Simulation summary

formula & system & method & remark & result \\
\hline
3C-SiC:Be (F-43m, 1.56% of Si sites, [Be] = 7.6×10²⁰ cm⁻³) & periodic array of neutral dopants, at the undoped r2SCAN lattice, a competing form, site symmetry -43m & r2SCAN meta-GGA & not checked against measurements & energy above the most stable configuration (3m site symmetry) 0.04 eV; mean radius R$_{1}$ of the first coordination shell of Be 1.915 Å; distance of Be from the ideal lattice position 0.00 Å; total magnetic moment per dopant 1.6 Bohr magnetons \\
germanium-doped γ-InSe, R3m, with Ge substituting for 6.25% of the In atoms (1.1×10²¹ /cm³) & bulk layered crystal, periodic array of neutral dopants, site beside 3 Se and 1 In (in its layer's upper half, along z), at the undoped r2SCAN+rVV10 lattice, a competing form, moved to the site beside 3 Se and 1 In (in its layer's lower half, along z), site symmetry 3m & r2SCAN+rVV10 & not checked against measurements & energy above the most stable configuration (3m site symmetry) 0.01 eV; mean radius R$_{1}$ of the first coordination shell of Ge 2.616 Å; shortest nearest-neighbour bond length at the germanium atom 2.546 Å; max. Ge NN distance 2.826 Å; distance of Ge from the ideal lattice position 0.16 Å \\
F-43m GaSb containing 5.5×10²⁰ cm⁻³ of Ca_Ga defects (3.12% of Ga sites) & periodic array of neutral dopants, at the undoped r2SCAN+rVV10 lattice, second-lowest competing form, site symmetry 3m & r2SCAN meta-GGA & not checked against measurements & energy above the most stable configuration (3m site symmetry) 0.24 eV; mean radius R$_{1}$ of the first coordination shell of Ca 2.983 Å; shortest nearest-neighbour bond length at the calcium atom 2.968 Å; max. Ca NN distance 2.988 Å; distance of Ca from the ideal lattice position 0.74 Å \\